First-principles data

Cl/Si(100)-(2×1) (two Cl per dimer, one on each atom), one impact of a neutral 25 eV Xe atom, θi = 0°, b = 1.91 Å from Si at −1.2 Å and 0.14 Å from Si at −2.5 Å relative to the top, T_slab = 0 K by PBEsol on r²SCAN geometries (remark: not checked against measurements; not converged with the k-mesh; a longer run might end differently; one trajectory, not a mean) → residual energy change of the relaxed slab with the Xe and everything it emitted, at rest, versus the pristine slab and the isolated projectile 6.75 eV